Computed values

With rev-vdW-DF2//r2SCAN+rVV10, we obtain for the reaction O-H* + SiH2Cl2 → O-SiH2Cl* + HCl (first ligand exchange) on hydroxylated bixbyite In2O3(111) bearing 3.4 bridging OH groups per nm² (1.78 nm² surface cell) (remark: not checked against measurements; includes a rearrangement of the surface) a pre-reaction adsorption energy (negative = energetically favorable) of -1.42 eV. Calculations on the etch step (*Ge)SiCl3 + Cl(g) → *Ge• + SiCl4(g) (Cl• breaking the last Si-Ge back bond, from the Si side; once the site has reacted with 2 Cl2) on Si0.5Ge0.5(100)-(2×1), with one Cl on each dimer atom (at a site where one Si atom starts bonded to Cl at 2.07, Cl at 2.07, Cl at 2.09, Cl at 2.68, Ge at 2.55 Å, 1.22 nm² cell) with HSE06-D3(BJ)//r2SCAN+rVV10 with a ωB97M-V cluster correction (remark: not checked against measurements; includes the strain of a crowded layer; one random arrangement of the alloy; without the halogen atom's spin-orbit coupling) yield an adsorption energy of the reactant in the initial state, negative when bound of -0.29 eV. With HSE06-D3(BJ)//r2SCAN+rVV10, we obtain for the etch step CHF3(g) → CF2 (near the surface, with no covalent bond to it) + F (on 1 C) + H (on 1 C) (CHF3 breaking its C-F bond) on bare diamond(100) with symmetric dimers (2×1) (1.01 nm² supercell) (remark: not checked against measurements; r2SCAN+rVV10's magnetism here may be an artefact) an energy of adsorption before reaction (negative = favourable) of -0.18 eV and a reaction energy from separated reactants to product of -0.69 eV. Calculations on the etch step (*Si)2(*SiH)Si• + SF4(g) → (*Si)2(*SiH)SiF + SF3(g) (the dangling bond taking F from SF4) on Si(100)-(2×1):H with one H per dimer atom (1.18 nm² supercell) with HSE06-D3(BJ)//r2SCAN+rVV10 with a ωB97M-V cluster correction (remark: not checked against measurements) yield an energy of adsorption before reaction (negative = favourable) of -0.34 eV. Calculations on the reaction O-Sn(NMe2)(OH)2* + H2O → O-Sn(OH)3* + HNMe2 (co-reactant's ligand exchange; following O-H* + Sn(NMe2)4 → O-Sn(NMe2)3* + HNMe2 and then O-Sn(NMe2)3* + H2O → O-Sn(NMe2)2(OH)* + HNMe2 and then O-Sn(NMe2)2(OH)* + H2O → O-Sn(NMe2)(OH)2* + HNMe2; the grafted Sn is bonded to one O of the surface) on SiO2(101) (α-cristobalite, 4.9 single silanols/nm²) (1.63 nm² surface cell) with RPBE//r2SCAN+rVV10 (remark: not checked against measurements) yield a pre-reaction adsorption energy (negative = energetically favorable) of -0.17 eV, a reaction energy from separated reactants to separated products of -0.24 eV, a reaction energy from isolated reactants to adsorbed products (before desorption) of -0.72 eV and an energy change on desorption of the product molecule (adsorbed → gas) of 0.48 eV. With ωB97M-V//r2SCAN+rVV10, we obtain for the ligand transfer O* + CCl4 → O-CCl3* + Cl*, which hands Cl to a top Sc atom (originally bonded to 5 O) on bare (111) facet of bixbyite-structured Sc2O3 (surface unit cell of 1.67 nm²) (remark: not checked against measurements) an adsorption energy of the reactant in the initial state, negative when bound of -0.90 eV. With RPBE//r2SCAN+rVV10, we obtain for the reaction Ga(CH3)3(g) + H* → Ga(CH3)2* + CH4(g) (exchange with a surface group; the two bonds swap partners) at a surface Ge atom on H-covered Ge(110) (surface cell area 1.36 nm²) (remark: not checked against measurements) a ΔE_ads before reaction (negative if bound) of 0.23 eV, a reaction energy from separated reactants to separated products of -0.69 eV, a reaction energy from separated reactants to adsorbed products, before desorption of -0.57 eV and an energy needed to release the adsorbed product into the gas phase of -0.12 eV. With ωB97M-V//r2SCAN+rVV10, we obtain for the ligand transfer F* + AlCl(CH3)2 → Cl* + AlF(CH3)2, which hands Cl to a top Al atom (originally bonded to 2 O and 2 F; already with 1 Cl in place of as many F) on fluorinated α-Al2O3(0001), with 10.2 F per nm² (1.37 nm² cell) (remark: not checked against measurements; the starting surface has a lower form) an adsorption energy of the reactant in the initial state, negative when bound of -1.75 eV and a reaction energy from the separated reactants to the separated products of 1.02 eV. Calculations on the reaction Si2H6(g) + Cl* → SiH3* + SiH3Cl(g) (exchange with a surface group; the two bonds swap partners) at a surface Sn atom next to Ge on Cl-covered Ge(001)-2×1 (2.56 nm² cell) with RPBE//r2SCAN+rVV10 (remark: not checked against measurements) yield a ΔE_ads before reaction (negative if bound) of 0.60 eV, a reaction energy from separated reactants to separated products of -0.52 eV, a reaction energy from separated reactants to adsorbed products, before desorption of 0.40 eV and an energy needed to release the adsorbed product into the gas phase of -0.92 eV. Calculations on the etch step *NH + HF(g) → F (on 1 Ga) + *NH-H (HF splitting its H-F bond) on (OH + H)/GaN(10-10) (1 OH per top Ga site, 1 H per top N site) (0.99 nm² supercell) with rev-vdW-DF2//r2SCAN+rVV10 (remark: not checked against measurements) yield an energy of adsorption before reaction (negative = favourable) of -0.79 eV and a reaction energy from separated reactants to product of 0.80 eV. Calculations on the ligand transfer F* + B(NMe2)3 → NMe2* + BF(NMe2)2, which hands NMe2 to a top La atom (originally bonded to 9 F) on LaF3(0001) surface (surface unit cell of 1.33 nm²) with ωB97M-V//r2SCAN+rVV10 (remark: not checked against measurements) yield an adsorption energy of the reactant in the initial state, negative when bound of -0.87 eV. With rev-vdW-DF2//r2SCAN+rVV10, we obtain for the reaction OH* + N2H4 → NHNH2* + H2O (surface group's replacement) on hydroxylated bixbyite Y2O3(111) bearing 3.1 bridging OH groups per nm² (1.94 nm² surface cell) (remark: not checked against measurements) a pre-reaction adsorption energy (negative = energetically favorable) of -1.19 eV, a reaction energy from separated reactants to separated products of 0.35 eV, an energy of the separated products relative to the separated reactants for the best site identified of 0.22 eV, a reaction energy from isolated reactants to adsorbed products (before desorption) of -0.38 eV and an energy change on desorption of the product molecule (adsorbed → gas) of 0.73 eV. Calculations on the ligand transfer F* + BCl3 → Cl* + BFCl2, which hands Cl to the added Zn atom (originally bonded to 5 F) on ZnF2(110) with one added ZnF2 unit (surface unit cell of 1.65 nm²) with ωB97M-V//r2SCAN+rVV10 (remark: not checked against measurements) yield an adsorption energy of the reactant in the initial state, negative when bound of -1.51 eV, a reaction energy from the separated reactants to the adsorbed products, before desorption of -1.46 eV and a reaction energy from the separated reactants to the separated products, in the surface's lowest form found of -1.04 eV. Calculations on the reaction N-H* + Al(NMe2)3 → N-Al(NMe2)2* + HNMe2 (first ligand exchange) on β-Si3N4(0001) functionalized with 6.0 NH2 and 6.0 NH per square nanometer (1.50 nm² surface cell) with HSE06-D3(BJ)//r2SCAN+rVV10 with a ωB97M-V cluster correction (remark: not checked against measurements) yield a pre-reaction adsorption energy (negative = energetically favorable) of -1.45 eV, a reaction energy from separated reactants to separated products of -0.41 eV, a reaction energy from isolated reactants to adsorbed products (before desorption) of -1.97 eV and an energy change on desorption of the product molecule (adsorbed → gas) of 1.56 eV. Calculations on the reaction SiH2Cl2 → SiH2Cl* + Cl* (dissociative adsorption) on bare m-ZrO2(-111) (1.33 nm² surface cell) with RPBE//r2SCAN+rVV10 (remark: not checked against measurements) yield a pre-reaction adsorption energy (negative = energetically favorable) of -0.01 eV, a reaction energy relative to the separated reactants of -0.73 eV and a reaction energy referenced to the separated reactants, for the most favourable site found of -0.95 eV. Calculations on the etch step (*C)3Si• + SF4(g) → (*C)3SiF + SF3(g) (the dangling bond taking F from SF4) on (0001) face of 4H-SiC with one hydrogen atom bonded to every surface silicon atom (0.98 nm² supercell) with rev-vdW-DF2//r2SCAN+rVV10 (remark: not checked against measurements; on the hexagonally stacked one of this polytype's two terraces) yield an energy of adsorption before reaction (negative = favourable) of -0.35 eV and a reaction energy from separated reactants to adsorbed products of -2.69 eV. With ωB97M-V//r2SCAN+rVV10, we obtain for the ligand transfer F* + AlCl(CH3)2 → CH3* + AlFCl(CH3), which hands CH3 to a top Mg atom (originally bonded to 5 F) on MgF2(110) surface (surface unit cell of 1.58 nm²) (remark: not checked against measurements) an adsorption energy of the reactant in the initial state, negative when bound of -1.92 eV, a reaction energy from the separated reactants to the adsorbed products, before desorption of -0.69 eV and a reaction energy from the separated reactants to the separated products, in the surface's lowest form found of 1.54 eV. With HSE06-D3(BJ)//r2SCAN+rVV10, we obtain for the ligand transfer F* + CH3OH → OCH3* + HF, which hands OCH3 to a top Ga atom (originally bonded to 3 F and 2 O) on fluorinated β-phase Ga2O3(010) with 11.6 F per square nanometre (surface unit cell of 1.37 nm²) (remark: not checked against measurements; the surface is metastable, as it has a lower form) an adsorption energy of the reactant in the initial state, negative when bound of -1.70 eV, a reaction energy from the separated reactants to the separated products of -0.22 eV, a reaction energy from the separated reactants to the adsorbed products, before desorption of -1.30 eV and an energy of the desorbed gaseous product relative to its adsorbed state of 1.09 eV. With HSE06-D3(BJ)//r2SCAN+rVV10, we obtain for the reaction SbH3(g) → SbH2* + H* (dissociative adsorption; SbH2 goes to the In atom and H to the P atom) at the two atoms of one dimer (bare In and bare P) on clean InP (001) 2×4 mixed-dimer structure (2.77 nm² surface cell) (remark: not checked against measurements) a pre-reaction adsorption energy (negative = energetically favorable) of -0.72 eV and a reaction energy relative to the separated reactants of -1.40 eV. Calculations on the reaction AlCl3 → AlCl2* + Cl* (dissociative adsorption) on bare wurtzite ZnO(10-10) (1.34 nm² surface cell) with r2SCAN+rVV10 (remark: not checked against measurements) yield a pre-reaction adsorption energy (negative = energetically favorable) of -3.78 eV, a reaction energy relative to the separated reactants of -3.75 eV and a reaction energy referenced to the separated reactants, for the most favourable site found of -3.97 eV. With HSE06-D3(BJ)//r2SCAN+rVV10, we obtain for the reaction Zn(C2H5)2(g) + H* → ZnC2H5* + C2H6(g) (exchange with a surface group; the molecule's C atom bonds to the surface group's H atom, and the rest of the molecule stays on the surface) at a surface P atom on H-terminated GaP(001)-(2×2) (singly H-terminated dimers, 1.18 nm² in-plane cell) (remark: not checked against measurements) a pre-reaction adsorption energy (negative = energetically favorable) of -0.81 eV, a reaction energy from separated reactants to separated products of -1.43 eV, a reaction energy from isolated reactants to adsorbed products (before desorption) of -1.71 eV and an energy change on desorption of the product molecule (adsorbed → gas) of 0.28 eV. With RPBE//r2SCAN+rVV10, we obtain for the reaction O-H* + Cu(dmap)2 → O-Cu(dmap)* + Hdmap (first ligand exchange; dmap = 1-dimethylamino-2-propoxo) on hydroxylated monoclinic HfO2(-111), with 2.3 terminal OH and 2.3 bridging OH per nm² (1.31 nm² cell) (remark: not checked against measurements) a ΔE_ads before reaction (negative if bound) of 0.57 eV, a reaction energy from separated reactants to separated products of 0.36 eV, a ΔE_rxn from the separated reactants to the separated products, at the most favourable site found of -0.22 eV, a reaction energy from separated reactants to adsorbed products, before desorption of 0.22 eV and an energy needed to release the adsorbed product into the gas phase of 0.14 eV. Calculations on the ligand transfer F* + SOCl2 → Cl* + SOFCl, which hands Cl to a top Li atom (originally bonded to 5 F) on LiF(100) surface (surface unit cell of 1.18 nm²) with HSE06-D3(BJ)//r2SCAN+rVV10 (remark: not checked against measurements) yield an adsorption energy of the reactant in the initial state, negative when bound of -0.57 eV, a reaction energy from the separated reactants to the separated products of 0.08 eV, a reaction energy from the separated reactants to the adsorbed products, before desorption of -0.43 eV and an energy of the desorbed gaseous product relative to its adsorbed state of 0.50 eV. With rev-vdW-DF2//r2SCAN+rVV10, we obtain for the reaction HCl(g) → Cl* + H* (dissociative adsorption) at the two atoms of one dimer (bare As and bare As) on clean AlAs(001)-c(4×4)β (the dimer is the middle one of its block, 1.28 nm² cell) (remark: not checked against measurements) a pre-reaction adsorption energy (negative = energetically favorable) of -0.18 eV and a reaction energy relative to the separated reactants of 0.45 eV. Calculations on the reaction PH2C(CH3)3(g) → PHC(CH3)3* + H* (dissociative adsorption; PHC(CH3)3 goes to the Al atom and H to the Sb atom) at two bonded surface atoms (bare Al and bare Sb) on clean (110) face of AlSb (surface cell area 1.61 nm²) with RPBE//r2SCAN+rVV10 (remark: not checked against measurements) yield a ΔE_ads before reaction (negative if bound) of -0.50 eV and a reaction energy relative to the separated reactants of 0.38 eV. With RPBE//r2SCAN+rVV10, we obtain for the reaction Ga(C2H5)3(g) → Ga(C2H5)2* + C2H5* (dissociative adsorption; Ga(C2H5)2 goes to the In adatom and C2H5 to the In rest atom) at an adatom and the nearest rest atom (bare In and bare In) on clean InN(0001)-2×2 with In adatoms (1.30 nm² cell) (remark: not checked against measurements; its electronic state is in doubt) a ΔE_ads before reaction (negative if bound) of 0.25 eV and a reaction energy relative to the separated reactants of 0.17 eV. With r2SCAN+rVV10, we obtain for the reaction TaCl5 → TaCl4* + Cl* (dissociative adsorption) on pristine Al(111) surface (surface cell area 1.10 nm²) (remark: not checked against measurements) a ΔE_ads before reaction (negative if bound) of -1.30 eV, a reaction energy relative to the separated reactants of -1.63 eV and a reaction energy for the lowest-energy site found, from separated reactants to product of -1.85 eV. Calculations on the reaction N2H4 → NH2* + NH2* (dissociative adsorption) on pristine Pd(111) surface (surface cell area 1.05 nm²) with RPBE//r2SCAN+rVV10 (remark: not checked against measurements; its electronic state is in doubt) yield a ΔE_ads before reaction (negative if bound) of -0.49 eV and a reaction energy relative to the separated reactants of -0.89 eV. With r2SCAN+rVV10, we obtain for the etch step *GaCl2 + HCl(g) → *GaCl2-Cl + H (on 1 As), where Cl is shared with Ga (HCl splitting its H-Cl bond; once the site has reacted with 2 HCl) on (110) face of GaAs with no preadsorbed species (1.35 nm² supercell) (remark: not checked against measurements) an energy of adsorption before reaction (negative = favourable) of -0.40 eV and a reaction energy from separated reactants to product of -0.86 eV.